Simulation summary

crystal, space group, case, method, remark, result
adsorbed C2H2 on Al/Rh-terminated RhAl(110), -, -, detailed balance with unit sticking on RPBE//rev-vdW-DF2, the same calculation in rev-vdW-DF2 missed its lab check on binding energies, log10 of the desorption rate constant in s⁻¹ at 200 °C -0.5; log10 of the desorption rate constant in s⁻¹ at 300 °C 2.5; log10 of the desorption rate constant in s⁻¹ at 400 °C 4.7
gaseous Si5H12, -, name: neopentasilane, ωB97M-V without VV10//ωB97X-D3(BJ), not checked against measurements, mean static electronic polarisability 23.0 Å3
the reaction IrH(PF3)4* → Ir(PF3)4* + H* on Ir(111), -, -, harmonic transition-state theory on RPBE//rev-vdW-DF2, "no saddle, as the path falls straight to the products; further bonds break past the saddle; the reactant is unbound in this method, so this means little", decadic logarithm of the forward rate coefficient in s⁻¹ at 200 °C 1.5; decadic logarithm of the forward rate coefficient in s⁻¹ at 300 °C 3.3; decadic logarithm of the forward rate coefficient in s⁻¹ at 400 °C 4.5
wurtzite-phase Al0.67Sc0.33N(0001) capacitor with SrO-terminated SrNbO3(001) top and bottom electrodes shorted together, -, "8 cation planes thick, ordered alloy with zigzag chains of the rarer cation, cubic perovskite SrNbO3 strained to fit the film, abrupt single-domain model, planes counted from the interface that the polarization points away from", r2SCAN+rVV10, not checked against measurements; an electrode reconstructed, average cation charge from Bader analysis in cation layer 1 2.20 e; average cation charge from Bader analysis in cation layer 2 2.23 e; average cation charge from Bader analysis in cation layer 3 2.23 e; average cation charge from Bader analysis in cation layer 4 2.23 e; average cation charge from Bader analysis in cation layer 5 2.22 e; average cation charge from Bader analysis in cation layer 6 2.22 e
dehydrated amorphous SiO2 surface exposing strained silicon atoms and bearing 1.4 free OH groups per square nanometer, -, "surface O atom (bonded to Si, and to Ga of the adsorbate; 0.8 Å below the adsorbate-free surface's top heavy atom) beside reacted GaEt3 (split into C4H10Ga (on O) and C2H5 (on Si)), coverage 0.69 per nm²", HSE06 ΔSCF on r2SCAN+rVV10 geometries, "its lab check passed, but had no case like this; one small patch, and a learned potential made the glass; the surface is metastable, as it has a lower form; other products may be lower", "O 1s binding energy (referenced to the vacuum level of the adsorbate-free surface, calibrated to one measured line) 536.41 eV; O 1s chemical shift referenced to the substrate's own O 1s line -1.75 eV"
clean InP(110), -, "reaction Te (adatom) + P (top layer) → Te (top layer) + P (adatom) (an adatom's exchange into the top layer), 1.47 nm² cell", r2SCAN+rVV10, not checked against measurements; a lower path may exist, energy barrier 1.61 eV; reverse activation barrier Ea(rev) 1.00 eV
wurtzite ZnO, P63mc, "Mg on Zn's site next to Sn on Zn's site, charge +2, atom: Sn with 4 O at 1.97 to 1.99 Å, part of the defect", PBEsol ΔSCF on r2SCAN geometries, "such values missed their lab check, which had only other elements", Sn 3d core-level binding energy shift relative to substitutional Sn on the Zn site in charge state +2 0.00 eV
amorphous InGaZnO4, -, "O atom (bonded to 2 In and 1 Ga; 3.07 Å from the defect) at an O vacancy holding one H (charge -1; as H on metal; the missing O was bonded to 3 In and 1 Ga; nearest metals Ga at 1.5 Å, Zn at 1.9 Å, Ga at 2.2 Å, Zn at 3.2 Å and Ga at 3.3 Å)", r2SCAN, "not checked against measurements; a learned potential made the glass; metals trap two of the electrons, and in HSE06 such forms are almost never as stable as charge +1; without the cell's charged background, about 0.2 eV higher per unit of positive charge; with the core hole its sign may differ", O 1s XPS binding energy shift (initial-state approximation) referenced to the mean of all O sites in the defect-free film -0.80 eV; change in the atom's initial-state O 1s binding energy on introducing the defect -0.22 eV
bare alpha-Al2O3 (0001), -, "N atom (bonded to 2 H and C, and to Al of the surface) of intact adsorbed aniline, coverage 0.73 per nm²", PBEsol ΔSCF on r2SCAN+rVV10 geometries, -, "N 1s binding energy (referenced to the vacuum level of the adsorbate-free surface, calibrated to one measured line) 406.95 eV"
bare monoclinic HfO2(001), -, "etch step *Hf + *OH + HF(g) → *Hf-F + H2O(g) (HF turning OH into H2O; once the site has reacted with 1 HF), 1.06 nm² cell", HSE06-D3(BJ)//r2SCAN+rVV10, "not checked against measurements; a lower path may exist; the surface is metastable, as it has a lower form", ΔE‡ relative to the adsorbed state 0.69 eV; ETS relative to the separated reactants -0.01 eV; energy barrier of the back reaction from the adsorbed products 0.62 eV
Al on Mo's site in a stack of amorphous Al2O3 between Mo(110) electrodes with 6.2 more O per nm², -, "1.0 Å from the electrode's outer plane at interface 1, at a site bonded to 6 Mo + 3 O, 8.9×10¹³ per cm²", HSE06, one site in one model, Q_Bader(Al) 1.95 e
HfZrO4, Pc, "vacancy of O, on the O site with 2 Hf + 1 Zr neighbours at a mean 2.11 Å, net spin 0 μB at charge +2 and 1 μB at charge +1", r2SCAN, such energies were too low in their lab check, "vertical optical emission energy, conduction band to defect, charge +2 before capture 0.44 eV; Franck-Condon photoionization energy for electron release from charge +1 2.62 eV"
gas-phase reaction [In(OEt)]2 → 2 In(OEt), -, -, r2SCAN-D4//PBE0-D3(BJ), not checked against measurements, reaction enthalpy for dissociation at 298 K 158.0 kJ mol⁻¹
gas-phase reaction ZrI4 → ZrI3 + I, -, -, PBE0-D3(BJ), not checked against measurements, 298 K enthalpy of reaction 327.2 kJ mol⁻¹; ΔS at 298 K and 1 bar 150 J/(mol K)
gas-phase reaction SnMe3Ph → SnMe3 + Ph, -, -, r2SCAN-D4//PBE0-D3(BJ), not checked against measurements, DH_298 (bond dissociation enthalpy) 300.8 kJ mol⁻¹
F_i in an Pt(111)/a-HfO2/Pt(111) stack, -, "1.9 Å from the electrode's outer plane at interface 1, 9.9×10¹³ per cm²", LAK, one site in one model; only metastable here; run without spin; only its sign was checked against measurements, "ΔΦe, positive for increasing effective work function 0.07 eV"
amorphous In-Ga-Zn-O (In:Ga:Zn = 1:3:2), -, "H atom (neighbours Zn at 1.75 Å (which has 4 O); nearest O at 2.31 and 2.40 Å) with the most spin in its sphere at interstitial H (charge 0; as H on metal; nearest metals Zn at 1.7 Å, Ga at 2.8 Å, Ga at 2.8 Å, Zn at 3.0 Å and Zn at 3.1 Å)", r2SCAN, a learned potential made the glass; the structure isn't a minimum in HSE06; this form is never the stable one in HSE06, l = 0 component of the spin population in the atom's PAW augmentation sphere 0.270 electrons
CH3CH2OH adsorbed on Ru(0001), -, -, detailed balance with unit sticking on optB88-vdW//rev-vdW-DF2, the same calculation in rev-vdW-DF2 missed its lab check on binding energies, log10 of the desorption rate constant in s⁻¹ at 200 °C 7.5; log10 of the desorption rate constant in s⁻¹ at 300 °C 9.0; log10 of the desorption rate constant in s⁻¹ at 400 °C 10.0
monoclinic ZrO2, P2_1/c, ruthenium interstitial, DD-RSH-CAM, -, distance between Ru and its nearest neighbor O in the -2 charge state 2.00 angstrom
post-reaction complex in the gas-phase reaction of Al(CH3)3 with Si(NH2)4 to give Al(CH3)2(NH2) and Si(CH3)(NH2)3, -, singlet; second reactant: a molecular model of an amino group; surface modeled: silicon nitride, PBE0-D3(BJ)//ωB97X-D3(BJ), not checked against measurements, enthalpy change from the free reactants at 298 K -129.5 kJ mol⁻¹
an isolated pair of neutral Xe and Tl atoms, -, lowest electronic state found, scalar-relativistic r2SCAN, -, highest occupied molecular orbital energy at a separation of 1.5 Å -2.65 eV; highest occupied molecular orbital energy at a separation of 1.6 Å -2.66 eV; highest occupied molecular orbital energy at a separation of 1.8 Å -2.64 eV; highest occupied molecular orbital energy at a separation of 2 Å -2.61 eV; highest occupied molecular orbital energy at a separation of 2.2 Å -2.59 eV; highest occupied molecular orbital energy at a separation of 2.4 Å -2.60 eV
hydrogenated amorphous SiCN with 39 atomic percent hydrogen (simulated as Si36N22C28H54), -, "reaction Si-H + H2S → Si-SH + H2 of one molecule with one Si-H bond, at one 1.5 Å bond picked for a low product, with the attacked Si bonded to 1 H, 1 N and 2 C, and the leaving H to 1 Si", r2SCAN+rVV10, the glass is a bond-switching model, "zero-point shift in the energy of the molecular precursor state at the bond (free gas and empty glass as reference) 0.03 eV; ΔZPE‡ relative to the separated gas molecule and glass host -0.03 eV; ZPVE correction to the reaction energy (free molecule and guest-free glass as reactants, by-product released to the gas phase) -0.10 eV"
elementary step CH3CH2CH2CH3* → CH3CH2CH2CH2* + H* over the silicon-terminated (021) facet of C49-phase TiSi2 (axis convention a < c < b), -, -, harmonic transition-state theory on optB88-vdW//rev-vdW-DF2, the same calculation in rev-vdW-DF2 missed its lab check on barriers, "decadic logarithm of the forward rate coefficient in s⁻¹ at 200 °C -4.9; decadic logarithm of the forward rate coefficient in s⁻¹ at 300 °C -2.1; decadic logarithm of the forward rate coefficient in s⁻¹ at 400 °C -0.1; 300 °C reverse rate constant per site at unit coverages, log10(k/s⁻¹) -4.9; log10 of the reactive sticking coefficient at 300 °C -13.9"
L12 Al3Sc, -, ruthenium substituting for scandium, RPBE, not checked against measurements, "P_min, lowest principal value of the elastic dipole tensor Pij (P > 0 for expansion) -4.5 eV; median of the three elastic dipole tensor eigenvalues (positive when the crystal tends to expand) -4.5 eV; largest principal value of the elastic dipole tensor (positive for lattice expansion) -0.3 eV"
"bare, distorted (100) surface of cubic TaN", -, "reacted hexafluorobutadiene (split into C4F2 (on N and Ta) and 4 × F (on Ta)), coverage 0.65 per nm²", r2SCAN on r2SCAN+rVV10 geometries, "the thin slab distorts; the surface is metastable, as it has a lower form; other products may be lower", work function of the adsorbate-covered surface 4.61 eV
clean Au(111), -, "ordered monolayer of the phosphonic acid C6H7O3P (R-PO(OH)2 → RPO3H* + ½ H2, R = phenyl), 4.58 molecules per nm², 2 per cell", optB88-vdW on rev-vdW-DF2 geometries, not checked against measurements; noisy by about 0.05 eV; without the herringbone reconstruction, substrate work function before coating 5.50 eV
"Ge(100)-(2×1), with one OH and one H on each dimer, and every OH on the same side of the row", -, "reaction O-H* + Hf(NMe2)4 → O-Hf(NMe2)3* + HNMe2 (first ligand exchange), 1.28 nm² cell", r2SCAN+rVV10, this method missed its lab check on barriers; no saddle was found; the barrier from the intact adsorbed state is unknown, "E_act, measured from the start of the reaction coordinate 0.00 eV; max(Ej − Ei) over all states i and later states j of the reaction path, including the desorbed state 1.20 eV"
Mg-substituted wurtzite ZnO (50% cation-site substitution), -, "(0001) film at +2% biaxial strain, one quasi-random Zn24Mg24O48 cell", r2SCAN+rVV10, -, Bader charge of Zn (average) 1.27 e; Bader charge of Mg (average) 1.74 e; Bader charge of O (average) -1.50 e
dissociation step *Al(CH3)2I → *Al(CH3)I + *CH3 on the (111) facet of Cu, -, -, harmonic transition-state theory on RPBE//rev-vdW-DF2, -, decadic logarithm of the forward rate coefficient in s⁻¹ at 200 °C 3.9; decadic logarithm of the forward rate coefficient in s⁻¹ at 300 °C 5.3; decadic logarithm of the forward rate coefficient in s⁻¹ at 400 °C 6.3; log10 of the reactive sticking coefficient at 300 °C -8.0
"H-covered Si(001)-2×1, with one Ge atom just under the site", -, "reaction SiCl2(g) + H* → SiHCl2* (insertion in a surface bond) at a surface Si atom, 2.36 nm² cell", r2SCAN+rVV10, -, "R(Si-Si) in the transition-state geometry, new bond 2.34 angstrom; R(Si-H) in the transition-state geometry, new bond 1.66 angstrom; transition-state interatomic distance of the Si–H bond broken in the reaction 1.84 angstrom; lower bound on the size of the imaginary frequency along the reaction coordinate at the TS 352 1/cm"
"antipolar orthorhombic (Pbca) ZrO2 doped with 3.12 cat.% Ba, charge-compensated by oxygen vacancies on 1.56% of the O sites", -, "stress-free, one quasi-random Zr31BaO63 cell", r2SCAN+rVV10, not checked against measurements, short lattice constant of the pseudocubic cell 5.034 angstrom; intermediate-length cell edge in the pseudocubic setting 5.116 angstrom; length of the longest pseudocubic cell edge 5.283 angstrom
amorphous-phase Ga2O3, -, "Ga atom (with a share of the trapped electrons; neighbours O at 1.92, 1.97, 2.00 and 2.10 Å; nearest metal Ga at 2.43 Å; 5.37 Å from the defect) at interstitial H (charge -1; as a hydroxyl; nearest metals Ga at 2.4 Å, Ga at 2.4 Å, Ga at 2.5 Å, Ga at 2.8 Å and Ga at 3.2 Å)", LAK ΔSCF on r2SCAN geometries, "not checked against measurements; a learned potential made the glass; metals trap two of the electrons, and in HSE06 such forms are almost never as stable as charge +1; includes a lasting rearrangement of the glass; without the cell's charged background, about 0.2 eV higher per unit of positive charge", Ga 2p binding energy relative to the average for gallium in the defect-free film -0.80 eV